Relaxed structures from a DFT study of these cases:
- a Ga dangling bond (backed by three N) with added NH2 near the interface of SiO2 on the polar faces of GaN
- a Ga dangling bond (backed by three N) near the interface of SiO2 on the polar faces of GaN

They can include metastable forms and reference structures, such as a clean host or a free molecule. Learned potentials proposed many of the starting structures, and made any amorphous part.

A periodic cell (Ga79H7N76O73Si33), relaxed in r2SCAN:
268
Lattice="11.4786 0 0 -0.4415 11.4701 0 0.483 -0.349 25.1699" pbc="T T T"
N 2.316 8.864 0.427
N 8.47 7.221 0.519
N 4.609 11.134 0.602
N 9.396 4.2 0.694
N 6.264 4.899 0.738
N 3.237 5.751 0.715
N 0.129 6.498 0.716
N 5.424 8.033 0.685
N 1.904 0.479 0.842
N 1.026 3.486 0.845
N 10.724 9.583 0.823
N 7.737 10.379 0.847
N 10.332 1.206 0.899
N 7.214 1.945 0.89
N 4.129 2.741 0.963
Ga 4.085 9.368 1.213
Ga 3.734 0.902 1.349
Ga 8.03 5.447 1.268
Ga 1.894 7.08 1.26
Ga 10.268 7.755 1.256
Ga 7.211 8.572 1.328
Ga 1.046 10.106 1.314
Ga 6.773 0.136 1.386
Ga 8.995 2.449 1.433
Ga 2.78 4.014 1.435
Ga 11.137 4.756 1.361
Ga 5.014 6.221 1.367
Ga 0.58 1.722 1.498
Ga 5.899 3.206 1.522
Ga 9.472 10.91 1.495
N 1.918 7.067 3.242
N 10.27 7.797 3.244
N 4.109 9.338 3.213
N 6.773 0.143 3.344
N 3.698 0.909 3.329
N 11.168 4.742 3.318
N 8.082 5.513 3.252
N 5.009 6.275 3.307
N 7.209 8.558 3.278
N 1.041 10.09 3.276
N 0.603 1.698 3.417
N 8.976 2.457 3.383
N 5.894 3.21 3.435
N 2.788 3.997 3.368
N 9.44 10.87 3.417
Ga 3.237 5.793 3.941
Ga 0.141 6.543 3.9
Ga 8.525 7.278 3.935
Ga 5.432 8.071 3.916
Ga 2.368 8.835 3.926
Ga 10.762 9.563 3.946
Ga 1.931 0.396 3.963
Ga 10.31 1.194 4.031
Ga 7.22 1.921 4.013
Ga 4.109 2.698 3.994
Ga 1.021 3.493 3.997
Ga 9.397 4.257 3.964
Ga 6.34 5.017 3.978
Ga 7.658 10.337 3.969
Ga 4.566 11.097 3.955
N 1.919 0.398 5.919
N 7.218 1.935 5.949
N 4.114 2.709 5.942
N 1.027 3.48 5.93
N 9.402 4.259 5.913
N 6.34 5.021 5.923
N 3.259 5.787 5.887
N 0.153 6.544 5.871
N 8.525 7.29 5.896
N 5.449 8.072 5.885
N 2.375 8.845 5.888
N 10.772 9.583 5.898
N 7.666 10.345 5.921
N 4.577 11.103 5.919
N 10.316 1.189 5.978
Ga 3.683 0.907 6.538
Ga 5.898 3.234 6.547
Ga 2.788 4.013 6.535
Ga 11.174 4.754 6.528
Ga 1.931 7.056 6.505
Ga 10.291 7.814 6.524
Ga 6.787 0.149 6.566
Ga 0.623 1.692 6.575
Ga 8.978 2.478 6.569
Ga 8.091 5.518 6.603
Ga 5.02 6.292 6.559
Ga 7.211 8.569 6.558
Ga 4.136 9.325 6.571
Ga 1.043 10.094 6.572
Ga 9.441 10.847 6.551
N 1.956 7.056 8.439
N 6.8 0.16 8.519
N 3.681 0.908 8.485
N 0.648 1.692 8.544
N 8.977 2.485 8.507
N 5.898 3.242 8.49
N 2.779 4.027 8.471
N 11.179 4.742 8.465
N 5.041 6.291 8.521
N 10.275 7.828 8.465
N 7.215 8.586 8.516
N 4.148 9.324 8.55
N 9.462 10.847 8.501
N 8.088 5.505 8.57
N 1.051 10.097 8.554
Ga 4.106 2.733 9.027
Ga 0.162 6.549 8.994
Ga 10.306 1.193 9.058
Ga 7.212 1.964 9.142
Ga 3.27 5.787 9.146
Ga 4.584 11.143 9.115
Ga 1.958 0.398 9.201
Ga 1.032 3.518 9.156
Ga 9.451 4.248 9.217
Ga 6.31 4.997 9.234
Ga 8.521 7.304 9.171
Ga 5.491 8.045 9.206
Ga 2.363 8.8 9.159
Ga 10.765 9.567 9.198
Ga 7.701 10.361 9.171
N 0.195 6.615 10.846
N 4.073 2.74 10.902
N 10.317 1.213 10.963
N 7.189 1.969 11.091
N 3.297 5.779 11.071
N 8.473 7.301 11.12
N 2.398 8.791 11.148
N 7.762 10.393 11.111
N 4.57 11.16 11.08
N 1.016 3.508 11.153
N 9.493 4.247 11.175
N 6.261 4.966 11.245
N 5.504 8.068 11.231
N 10.795 9.527 11.2
N 1.98 0.406 11.3
Ga 0.57 1.691 11.509
Ga 4.164 9.365 11.5
Ga 10.291 7.673 11.628
Ga 6.835 0.176 11.72
Ga 3.807 1.051 11.733
Ga 8.989 2.455 11.724
Ga 5.779 3.126 11.705
Ga 2.834 3.99 11.733
Ga 1.905 6.964 11.686
Ga 9.546 10.918 11.729
Ga 11.318 4.985 11.833
Ga 8.076 5.473 11.769
Ga 7.284 8.645 11.88
Ga 1.07 10.034 11.923
Ga 4.969 6.284 11.958
O 10.32 6.316 13.024
O 4.881 1.984 13.187
H 3.012 3.83 13.246
N 1.308 5.886 13.17
O 10.727 0.029 13.338
O 8.81 1.866 13.431
O 6.092 11.148 13.409
O 8.031 5.312 13.585
H 2.048 5.423 13.682
O 7.461 8.911 13.686
O 1.349 9.569 13.654
O 4.762 6.408 13.792
H 0.763 6.379 13.866
Si 9.458 5.643 14.231
Si 9.679 0.823 14.309
Si 6.981 10.276 14.434
Si 4.907 2.332 14.798
O 10.155 4.279 14.78
O 5.956 3.586 14.892
O 3.429 10.537 14.946
O 2.996 7.937 14.955
Si 2.268 9.39 14.953
O 8.264 11.156 14.954
Si 3.931 6.627 15.16
O 10.504 1.689 15.415
O 3.44 2.754 15.351
O 2.922 5.344 15.387
O 9.549 6.772 15.381
O 0.934 3.499 15.627
O 5.392 1.082 15.69
O 5.945 10.065 15.681
Si 10.824 3.224 15.827
Si 2.468 3.896 15.964
Si 4.635 10.977 15.955
O 7.287 5.789 16.083
Si 6.682 4.263 16.178
O 1.421 9.531 16.306
Si 8.42 6.903 16.508
O 4.77 6.786 16.574
O 7.812 3.238 16.691
O 8.069 8.477 16.694
O 10.388 9.843 16.856
O 5.526 4.396 17.312
O 10.265 3.409 17.362
Si 0.381 9.568 17.514
Si 8.91 9.62 17.497
O 4.148 10.77 17.482
O 2.529 3.978 17.553
O 7.976 10.921 17.692
Si 5.201 5.888 17.885
O 9.028 6.456 17.935
Si 8.771 3.175 18.006
O 0.43 8.141 18.301
O 0.803 10.774 18.532
O 8.569 1.779 18.782
O 6.519 6.352 18.754
Si 2.647 4.803 18.925
O 3.958 5.763 18.901
Si 4.799 -0.181 19.003
Si 7.93 0.306 18.989
O 9.289 9.178 19.017
O 6.335 0.308 19.136
O 8.3 4.305 19.083
Si 8.063 5.911 19.116
O 3.895 1.148 19.247
O 1.365 5.762 19.166
Si 0.926 7.268 19.577
O 2.796 3.629 20.006
O 3.957 10.046 19.993
Si 1.112 -0.183 20.075
O 2.229 7.996 20.201
O 1.587 1.346 20.328
Si 3.057 2.066 20.3
O 8.061 11.067 20.34
Si 9.343 10.085 20.366
O 8.545 6.55 20.511
O 10.61 11.078 20.501
O 11.18 7.121 20.649
Si 2.814 9.332 20.913
O 1.591 10.382 21.04
Si 9.722 7.339 21.307
O 9.394 8.921 21.473
O 3.949 2.161 21.643
O 5.35 0.03 22.329
O 3.228 8.894 22.427
Si 4.84 1.475 22.788
O 9.665 6.756 22.841
O 5.726 8.967 23.399
O 6.063 2.244 23.537
O 4.928 4.471 23.503
O 11.076 4.595 23.529
O 1.116 7.661 23.513
O 9.797 2.231 23.611
O 8.376 4.412 23.625
O 2.337 5.056 23.558
O 1.137 1.191 23.719
O 6.983 6.567 23.657
O 7.803 -0.241 23.796
O 4.289 6.915 23.798
O 8.317 8.643 23.847
Si 2.301 8.701 23.765
Ga 5.615 10.708 23.777
O 9.927 10.653 23.816
O 3.715 1.056 23.948
Ga 0.768 5.907 23.925
O 1.685 10.212 23.857
Si 9.807 3.772 24.039
Ga 6.616 4.006 23.956
Si 8.534 7.058 23.956
Ga 10.874 0.895 24.096
Si 3.788 5.388 24.088
Si 5.746 7.569 24.084
Si 8.46 10.179 24.245
Si 2.333 0.29 24.253
H 7.671 1.562 25.034
H 1.519 3.086 24.991
H 11.15 9.351 24.976
H 4.685 2.414 25.117

A periodic cell (Ga79H7N76O73Si33, charge +1, net moment 1 μB), relaxed in r2SCAN:
268
Lattice="11.4786 0 0 -0.4415 11.4701 0 0.483 -0.349 25.1699" pbc="T T T"
N 2.295 8.858 0.437
N 8.452 7.212 0.513
N 4.586 11.121 0.603
N 9.372 4.192 0.701
N 6.241 4.891 0.747
N 3.214 5.743 0.717
N 0.11 6.491 0.716
N 5.403 8.02 0.687
N 1.879 0.47 0.848
N 1.001 3.479 0.85
N 10.702 9.572 0.827
N 7.714 10.362 0.843
N 10.306 1.197 0.907
N 7.188 1.934 0.897
N 4.1 2.733 0.968
Ga 4.064 9.356 1.214
Ga 3.71 0.892 1.344
Ga 8.005 5.442 1.264
Ga 1.872 7.072 1.262
Ga 10.245 7.744 1.251
Ga 7.189 8.557 1.322
Ga 1.02 10.099 1.315
Ga 6.75 0.121 1.38
Ga 8.968 2.44 1.432
Ga 2.753 4.007 1.435
Ga 11.113 4.749 1.359
Ga 4.989 6.211 1.37
Ga 0.555 1.713 1.497
Ga 5.87 3.195 1.522
Ga 9.446 10.898 1.49
N 10.239 7.783 3.246
N 4.079 9.325 3.221
N 6.74 0.128 3.344
N 3.667 0.899 3.331
N 11.135 4.732 3.322
N 8.046 5.503 3.258
N 4.973 6.264 3.315
N 1.886 7.054 3.251
N 7.177 8.544 3.279
N 1.01 10.078 3.282
N 0.572 1.686 3.421
N 8.939 2.445 3.388
N 5.855 3.199 3.439
N 2.754 3.986 3.372
N 9.406 10.853 3.417
Ga 3.203 5.779 3.945
Ga 0.108 6.531 3.899
Ga 8.494 7.269 3.929
Ga 5.4 8.057 3.916
Ga 2.336 8.823 3.925
Ga 10.73 9.548 3.939
Ga 1.901 0.385 3.958
Ga 10.276 1.178 4.016
Ga 7.178 1.907 4.003
Ga 4.071 2.687 3.997
Ga 0.988 3.482 3.992
Ga 9.362 4.247 3.955
Ga 6.302 5.004 3.975
Ga 7.623 10.323 3.963
Ga 4.531 11.087 3.954
N 1.883 0.386 5.919
N 7.159 1.919 5.945
N 0.985 3.467 5.931
N 9.357 4.248 5.912
N 6.288 5.006 5.929
N 3.214 5.768 5.9
N 0.114 6.527 5.883
N 8.49 7.282 5.9
N 5.41 8.054 5.898
N 2.337 8.832 5.898
N 10.734 9.562 5.9
N 7.621 10.328 5.925
N 4.532 11.094 5.926
N 10.273 1.168 5.969
N 4.063 2.698 5.955
Ga 8.924 2.454 6.527
Ga 5.844 3.219 6.549
Ga 2.738 3.998 6.55
Ga 11.133 4.733 6.519
Ga 1.894 7.043 6.501
Ga 10.254 7.797 6.524
Ga 9.399 10.825 6.534
Ga 6.742 0.133 6.561
Ga 3.639 0.898 6.55
Ga 0.581 1.675 6.556
Ga 8.038 5.512 6.578
Ga 4.97 6.276 6.565
Ga 7.172 8.553 6.558
Ga 4.099 9.316 6.566
Ga 1.003 10.087 6.561
N 1.914 7.048 8.448
N 6.75 0.139 8.526
N 3.631 0.904 8.512
N 0.593 1.668 8.521
N 8.906 2.451 8.46
N 5.83 3.227 8.506
N 2.707 4.013 8.503
N 11.124 4.713 8.473
N 8.015 5.508 8.55
N 4.973 6.273 8.543
N 10.243 7.803 8.491
N 7.177 8.56 8.532
N 9.418 10.813 8.492
N 4.112 9.318 8.556
N 1.004 10.097 8.552
Ga 10.253 1.175 9.007
Ga 0.133 6.518 8.969
Ga 7.152 1.947 9.127
Ga 4.038 2.729 9.063
Ga 9.351 4.216 9.112
Ga 2.321 8.809 9.126
Ga 4.535 11.136 9.122
Ga 1.895 0.402 9.219
Ga 0.963 3.457 9.171
Ga 6.251 4.981 9.229
Ga 3.206 5.768 9.17
Ga 8.485 7.283 9.175
Ga 5.445 8.028 9.201
Ga 10.732 9.555 9.184
Ga 7.658 10.342 9.16
N 10.219 1.186 10.888
N 0.182 6.522 10.853
N 3.972 2.768 10.956
N 7.113 1.955 11.083
N 9.332 4.202 11.055
N 3.205 5.772 11.13
N 2.351 8.811 11.11
N 7.726 10.366 11.113
N 4.522 11.153 11.116
N 0.887 3.429 11.203
N 8.479 7.267 11.166
N 5.468 8.051 11.236
N 10.782 9.497 11.246
N 1.921 0.413 11.294
N 6.199 4.956 11.252
Ga 4.123 9.347 11.483
Ga 11.074 4.819 11.578
Ga 1.865 7.017 11.632
Ga 10.3 7.626 11.597
Ga 6.79 0.161 11.705
Ga 3.74 1.052 11.741
Ga 0.416 1.574 11.703
Ga 8.908 2.412 11.665
Ga 5.712 3.12 11.727
Ga 9.518 10.914 11.67
Ga 2.696 3.984 11.796
Ga 8.001 5.444 11.758
Ga 7.255 8.625 11.89
Ga 1.074 10.066 11.933
Ga 4.92 6.27 11.961
O 10.64 5.985 13.058
O 10.977 0.323 13.174
O 4.885 2.051 13.21
H 2.682 3.972 13.327
O 8.966 1.999 13.433
O 6.66 -0.155 13.45
O 8.183 5.3 13.549
N 1.362 6.883 13.51
O 7.413 8.94 13.683
O 1.47 9.722 13.682
O 4.819 6.358 13.795
H 0.799 7.585 13.98
H 1.628 6.131 14.154
Si 9.849 0.93 14.251
Si 9.596 5.548 14.251
Si 7.093 10.363 14.406
O 8.523 11.122 14.741
Si 4.984 2.425 14.813
O 6.084 3.636 14.876
O 3.169 8.052 14.878
O 10.129 4.228 14.984
Si 2.42 9.506 14.962
O 3.583 10.634 14.957
Si 4.002 6.674 15.148
O 3.53 2.914 15.334
O 9.659 6.816 15.261
O 2.858 5.491 15.356
O 10.633 1.673 15.456
O 5.452 1.2 15.744
O 0.996 3.549 15.683
O 6.129 10.241 15.719
Si 10.913 3.197 15.947
Si 2.523 4.007 15.963
O 7.415 5.829 16.025
Si 4.769 11.083 15.991
Si 6.809 4.306 16.17
O 1.569 9.535 16.316
Si 8.56 6.938 16.439
O 4.837 6.812 16.551
O 8.226 8.515 16.648
O 7.924 3.28 16.715
O 10.535 9.86 16.849
O 5.642 4.453 17.291
O 10.376 3.331 17.482
O 2.659 4.098 17.54
Si 0.519 9.584 17.527
Si 9.054 9.646 17.489
O 4.24 10.804 17.489
O 8.141 10.969 17.675
Si 5.311 5.939 17.872
O 9.161 6.459 17.861
Si 8.844 3.189 18.061
O 0.545 8.157 18.309
O 0.941 10.793 18.532
O 6.648 6.431 18.684
O 8.597 1.807 18.837
Si 2.779 4.868 18.942
O 4.093 5.828 18.916
Si 4.894 -0.179 19.027
Si 8.032 0.303 18.992
O 9.408 9.188 19.008
O 6.441 0.264 19.127
O 8.387 4.359 19.094
Si 8.182 5.968 19.065
O 1.488 5.802 19.204
O 4.014 1.162 19.281
Si 1.017 7.298 19.609
O 2.941 3.663 19.979
O 4.046 10.046 20.007
Si 1.215 -0.133 20.063
O 2.294 8.051 20.245
O 1.662 1.409 20.271
Si 3.146 2.098 20.296
O 8.163 11.059 20.336
Si 9.456 10.097 20.362
O 8.637 6.623 20.456
O 10.713 11.105 20.472
O 11.262 7.127 20.664
Si 2.891 9.382 20.95
O 1.702 10.475 21.058
Si 9.801 7.362 21.311
O 9.514 8.949 21.481
O 3.968 2.185 21.678
O 5.355 0.033 22.329
O 3.257 8.939 22.475
Si 4.84 1.468 22.813
O 9.675 6.75 22.831
O 5.739 8.955 23.401
O 4.919 4.465 23.507
O 11.065 4.584 23.541
O 1.128 7.644 23.5
O 6.053 2.232 23.581
O 9.772 2.226 23.619
O 8.364 4.418 23.632
O 2.326 5.038 23.559
O 1.12 1.191 23.727
O 6.976 6.56 23.653
O 7.788 -0.247 23.802
O 4.276 6.907 23.798
O 8.327 8.634 23.824
Si 2.29 8.702 23.778
Ga 5.603 10.693 23.776
O 9.914 10.652 23.824
Ga 0.761 5.896 23.922
Si 8.531 7.048 23.94
O 1.634 10.197 23.873
O 3.703 1.022 23.953
Si 9.79 3.767 24.044
Ga 6.605 4.003 23.964
Ga 10.855 0.894 24.099
Si 3.775 5.38 24.087
Si 5.736 7.555 24.083
Si 8.446 10.169 24.239
Si 2.309 0.277 24.255
H 7.64 1.554 25.041
H 1.494 3.077 24.995
H 11.13 9.345 24.979
H 4.662 2.411 25.122

A periodic cell (Ga79H7N76O73Si33), relaxed in r2SCAN:
268
Lattice="11.4786 0 0 -0.4415 11.4701 0 0.483 -0.349 25.1699" pbc="T T T"
N 2.293 8.854 0.429
N 8.451 7.207 0.506
N 4.585 11.116 0.599
N 9.369 4.187 0.694
N 6.24 4.886 0.741
N 3.213 5.739 0.709
N 0.107 6.486 0.708
N 5.403 8.015 0.679
N 1.875 0.464 0.845
N 0.998 3.473 0.843
N 10.698 9.567 0.821
N 7.711 10.358 0.838
N 10.303 1.193 0.901
N 7.185 1.929 0.894
N 4.098 2.728 0.964
Ga 10.242 7.739 1.249
Ga 4.062 9.35 1.212
Ga 3.707 0.887 1.343
Ga 8.004 5.438 1.263
Ga 1.869 7.067 1.258
Ga 7.188 8.552 1.32
Ga 1.017 10.092 1.314
Ga 6.747 0.117 1.382
Ga 8.964 2.435 1.431
Ga 2.75 4.002 1.431
Ga 11.111 4.744 1.355
Ga 4.987 6.207 1.366
Ga 0.552 1.708 1.496
Ga 5.868 3.19 1.521
Ga 9.443 10.893 1.489
N 1.882 7.048 3.242
N 10.235 7.777 3.238
N 4.075 9.319 3.213
N 6.736 0.122 3.341
N 3.663 0.892 3.325
N 11.13 4.725 3.313
N 8.043 5.497 3.251
N 4.971 6.258 3.307
N 7.174 8.539 3.273
N 1.006 10.072 3.276
N 0.567 1.679 3.416
N 8.935 2.438 3.384
N 5.852 3.193 3.434
N 2.75 3.979 3.364
N 9.402 10.848 3.412
Ga 3.2 5.772 3.942
Ga 0.103 6.524 3.897
Ga 8.489 7.262 3.93
Ga 5.397 8.051 3.916
Ga 2.332 8.817 3.924
Ga 10.726 9.542 3.94
Ga 1.897 0.378 3.96
Ga 10.272 1.171 4.021
Ga 7.174 1.901 4.006
Ga 4.067 2.68 3.997
Ga 0.984 3.476 3.991
Ga 9.358 4.241 3.957
Ga 6.299 4.998 3.976
Ga 7.619 10.317 3.967
Ga 4.527 11.081 3.954
N 1.878 0.379 5.915
N 7.154 1.912 5.943
N 4.059 2.689 5.949
N 0.98 3.458 5.923
N 9.35 4.241 5.907
N 6.284 4.999 5.923
N 3.211 5.759 5.889
N 0.106 6.519 5.871
N 8.483 7.274 5.893
N 5.406 8.047 5.888
N 2.332 8.825 5.887
N 10.729 9.555 5.893
N 7.616 10.321 5.923
N 4.527 11.087 5.92
N 10.268 1.16 5.967
Ga 8.919 2.448 6.533
Ga 11.127 4.725 6.52
Ga 1.888 7.033 6.495
Ga 10.248 7.79 6.526
Ga 9.396 10.815 6.542
Ga 6.736 0.125 6.567
Ga 3.634 0.889 6.555
Ga 0.577 1.669 6.563
Ga 5.838 3.213 6.555
Ga 2.732 3.99 6.552
Ga 8.033 5.506 6.586
Ga 4.966 6.27 6.566
Ga 7.167 8.544 6.565
Ga 4.095 9.308 6.567
Ga 0.996 10.078 6.566
N 1.907 7.034 8.424
N 6.742 0.131 8.526
N 3.625 0.893 8.509
N 0.588 1.66 8.521
N 8.899 2.443 8.461
N 5.822 3.222 8.504
N 2.699 3.999 8.494
N 11.116 4.699 8.463
N 8.008 5.502 8.55
N 4.97 6.268 8.531
N 10.234 7.795 8.479
N 7.172 8.551 8.53
N 4.107 9.309 8.542
N 0.994 10.087 8.544
N 9.415 10.802 8.493
Ga 10.248 1.165 9.013
Ga 0.128 6.51 8.972
Ga 7.143 1.941 9.132
Ga 4.03 2.719 9.07
Ga 9.346 4.211 9.121
Ga 2.313 8.79 9.122
Ga 4.525 11.122 9.13
Ga 1.888 0.388 9.227
Ga 0.956 3.452 9.181
Ga 6.24 4.979 9.242
Ga 3.199 5.761 9.168
Ga 8.484 7.277 9.192
Ga 5.437 8.021 9.21
Ga 10.728 9.535 9.204
Ga 7.653 10.333 9.164
N 0.177 6.508 10.832
N 10.213 1.175 10.891
N 3.966 2.751 10.957
N 7.104 1.95 11.081
N 9.321 4.196 11.058
N 3.21 5.755 11.093
N 2.345 8.793 11.069
N 7.721 10.361 11.111
N 4.514 11.14 11.121
N 0.879 3.424 11.211
N 8.472 7.266 11.168
N 5.459 8.048 11.234
N 1.912 0.399 11.287
N 6.185 4.954 11.255
N 10.778 9.477 11.258
Ga 4.096 9.329 11.491
Ga 11.069 4.833 11.582
Ga 6.782 0.153 11.7
Ga 3.731 1.04 11.749
Ga 0.414 1.564 11.705
Ga 8.901 2.407 11.663
Ga 5.702 3.117 11.735
Ga 1.863 6.997 11.694
Ga 10.313 7.583 11.655
Ga 9.519 10.898 11.676
Ga 2.697 3.994 11.794
Ga 7.987 5.444 11.769
Ga 7.247 8.618 11.892
Ga 1.088 10.031 11.926
Ga 4.886 6.269 11.983
O 10.536 6.037 13.009
O 10.97 0.319 13.178
O 4.883 2.06 13.221
H 2.716 3.964 13.326
O 6.669 -0.125 13.45
O 8.962 2.006 13.431
N 1.704 6.842 13.513
O 8.124 5.299 13.566
O 1.61 9.741 13.641
O 7.419 8.968 13.68
H 1.49 5.903 13.817
O 4.81 6.407 13.805
H 1.018 7.444 13.949
Si 9.553 5.577 14.232
Si 9.848 0.943 14.252
Si 7.089 10.386 14.408
Si 4.984 2.447 14.824
O 8.518 11.146 14.763
O 6.076 3.665 14.874
O 10.138 4.258 14.938
Si 2.476 9.559 14.983
O 3.55 10.787 14.995
O 3.382 8.231 15.115
Si 3.996 6.732 15.169
O 9.63 6.834 15.257
O 10.648 1.707 15.435
O 3.529 2.917 15.352
O 2.942 5.511 15.505
O 1.008 3.597 15.658
O 6.117 10.27 15.714
O 5.506 1.255 15.774
Si 10.929 3.238 15.91
Si 2.54 4.028 15.994
Si 4.777 11.141 16.003
O 7.433 5.811 16.058
Si 6.81 4.297 16.177
O 1.52 9.618 16.276
Si 8.554 6.944 16.451
O 4.926 6.8 16.55
O 7.933 3.262 16.702
O 8.205 8.519 16.664
O 10.503 9.892 16.867
O 5.666 4.422 17.324
O 10.389 3.364 17.449
Si 0.506 9.622 17.505
Si 9.027 9.653 17.502
O 4.275 10.852 17.511
O 2.609 4.005 17.589
O 8.1 10.965 17.697
Si 5.325 5.925 17.864
O 9.167 6.484 17.876
Si 8.865 3.193 18.037
O 0.551 8.192 18.293
O 0.927 10.821 18.531
O 6.648 6.408 18.717
O 8.642 1.812 18.829
Si 2.766 4.859 18.938
O 4.082 5.809 18.887
Si 4.904 -0.136 19.046
Si 8.034 0.327 19.01
O 9.39 9.196 19.021
O 8.412 4.356 19.08
Si 8.188 5.964 19.068
O 6.444 0.329 19.181
O 1.487 5.823 19.184
O 4.005 1.193 19.301
Si 1.023 7.321 19.583
O 2.923 3.697 20.033
O 4.054 10.078 20.016
Si 1.211 -0.117 20.062
O 2.3 8.072 20.229
O 1.649 1.427 20.285
Si 3.13 2.125 20.313
Si 9.453 10.106 20.37
O 8.167 11.079 20.353
O 8.65 6.61 20.466
O 10.714 11.107 20.487
O 11.272 7.153 20.65
Si 2.894 9.4 20.94
O 1.705 10.492 21.055
Si 9.81 7.368 21.305
O 9.509 8.952 21.486
O 3.953 2.19 21.698
O 5.356 0.035 22.331
O 3.253 8.946 22.468
Si 4.836 1.466 22.817
O 9.688 6.757 22.831
O 5.738 8.952 23.396
O 4.921 4.466 23.499
O 11.065 4.577 23.535
O 1.13 7.639 23.491
O 6.048 2.23 23.587
O 9.772 2.222 23.611
O 8.363 4.413 23.622
O 2.325 5.036 23.553
O 6.98 6.559 23.645
O 1.119 1.188 23.723
O 7.787 -0.25 23.797
O 4.277 6.905 23.789
O 8.324 8.633 23.822
Si 2.288 8.7 23.77
O 9.912 10.65 23.82
Ga 5.601 10.69 23.776
Ga 0.759 5.893 23.916
Si 8.535 7.048 23.933
O 1.624 10.193 23.869
O 3.703 1.01 23.958
Si 9.788 3.762 24.039
Ga 6.604 4.002 23.963
Ga 10.854 0.891 24.096
Si 3.775 5.378 24.081
Si 5.737 7.552 24.077
Si 8.444 10.167 24.237
Si 2.304 0.271 24.254
H 7.636 1.548 25.037
H 1.491 3.069 24.989
H 11.127 9.34 24.974
H 4.664 2.406 25.119
